1. α-cristobalite SiO₂(101) slab carrying 4.9 OCH₃ per nm² of surface, In atom (in C2H6In; bonded to 2 C, and to O of the surface) of reacted InMe3 (split into C2H6In (on O) and C2H6 (with CH3 from the slab, with no bond to the surface)), adsorbed at an areal density of 0.61/nm²: r2SCAN ΔSCF on r2SCAN+rVV10 geometries (remark: not checked against measurements; other products may be lower) core-level In 3d5/2 binding-energy shift (relative to In bonded to 3 C in gaseous InMe3) -0.92 eV, initial-state part of the In 3d5/2 shift (relative to In bonded to 3 C in gaseous InMe3) -0.16 eV, final-state (screening) part of the In 3d5/2 shift (relative to In bonded to 3 C in gaseous InMe3) -0.76 eV
2. InP(110) (clean surface), surface In atom (bonded to 2 P, and to N of the adsorbate; 0.7 Å below the adsorbate-free surface's top heavy atom) beside reacted NF3 (split into N (on In and P), 2 × F (on P) and F (on In)), adsorbed at an areal density of 0.68/nm²: r2SCAN ΔSCF on r2SCAN+rVV10 geometries (remark: its lab check passed, but had no case like this; other products may be lower) core-level In 3d5/2 binding-energy shift (relative to the substrate's own line) 0.78 eV, initial-state part of the In 3d5/2 shift (relative to the substrate's own line) 0.48 eV, final-state (screening) part of the In 3d5/2 shift (relative to the substrate's own line) 0.30 eV
3. InAs(110) (clean surface), surface In atom (bonded to 3 As, and to N of the adsorbate; 0.3 Å below the adsorbate-free surface's top heavy atom; one of 2 alike) beside the adsorbed product of the step N2H4 → NHNH2* + H* (N2H4 dissociates at a bond to H), adsorbed at an areal density of 0.64/nm²: r2SCAN ΔSCF on r2SCAN+rVV10 geometries (remark: its lab check passed, but had no case like this; the product may have lower forms) core-level In 3d5/2 binding-energy shift (relative to the substrate's own line) -0.05 eV, initial-state part of the In 3d5/2 shift (relative to the substrate's own line) -0.30 eV, final-state (screening) part of the In 3d5/2 shift (relative to the substrate's own line) 0.25 eV